DFT-LDA predicts that WCu in Pmmn, #59 has a DOS near EF (about ±0.2 eV) of 0.453 states/eV per atom and a Fermi velocity averaged over the Fermi surface of 5.084 10⁵ m/s. HSE gives VTaP2 in Pmc21, #26 a DOS near EF (about ±0.2 eV) of 0.279 states/eV per atom. HISS gives Mg5CdTe3Se3 in Pmm2, #25 a calculated electronic band gap of 0.74 eV. PET-OMat-S+D3(BJ) (machine-learned potential) gives Bi3SbSe2Te4 in R3m, #160 (+1.5% uniaxial strain along [1-100], other dimensions held) a minimum optical phonon frequency ω_min at the Γ point (imaginary modes negative) of 16.80 cm⁻¹. PET-MAD-S 1.6 (machine-learned potential) predicts that CSi2Ge2 in Cm (remark: without LO-TO splitting) has a highest-frequency Γ mode without LO–TO splitting of 742 cm⁻¹. MS-B86bl gives ZrAuCl6 in P-1, #2 (remark: doubtful: it includes the strain energy of another functional's geometry) an enthalpy of formation of -1.00 eV per atom. r2SCAN+D3(BJ) gives CuCN in P6mm (remark: without LO-TO splitting) a highest-frequency Γ mode without LO–TO splitting of 2291 cm⁻¹. r²SCAN predicts that HfZrW2V4Ge4 in I4mm, #107 (remark: without LO-TO splitting) has a highest-frequency Γ mode without LO–TO splitting of 325 cm⁻¹. r²SCAN gives LiNiP in P4/nmm, #129 a DOS near EF (about ±0.2 eV) of 0.649 states/eV per atom, a Drude ħω_p (rms average over x, y and z) of 5.282 eV, an ab-plane unscreened plasma frequency of 5.831 eV, a ħω_p,c of 3.962 eV, a mean ρ0 × λ over crystal directions of 8.505 10⁻¹⁶ Ω m² and an ab-plane ρ × λ of 7.059 10⁻¹⁶ Ω m². DFT-LDA predicts that In4Al2NSbAs4 in Pm, #6 (+1.5% uniaxial strain along [100]) has an E_strain of 1.411 meV per atom and a σ (uniaxial, tension positive) of 1.247 GPa. GGA-PBEsol predicts that Cs2Sn2Cl5I in Amm2, #38 has an electron band mass of 0.20 m0. GGA-PBEsol gives LiAlS2 in P-3m1 an electron band mass of 0.42 m0. PET-OMat-S (machine-learned potential) predicts that MoZnAl2 in I-4m2 has a G_VRH of 97.83 GPa, a polycrystalline Young's modulus (Hill) of 236.4 GPa, a second-order elastic constant C11 of 240.8 GPa, a second-order elastic constant C12 of 115.9 GPa, a second-order elastic constant C13 of 60.66 GPa and a second-order elastic constant C33 of 261.6 GPa. GGA-PBEsol predicts that ZnAl4As4Se in R3m, #160 has an electron band mass of 0.34 m0. MS-B86bl predicts that NaReCl6 in R-3, #148 has a DOS near EF (about ±0.2 eV) of 0.604 states/eV per atom, a DOS spin polarization near EF of 100 % and a largest local spin magnetic moment μ_spin of 1.631 μ_B. GGA-PBEsol gives La2InGe in Amm2, #38 an enthalpy of formation of -0.67 eV per atom.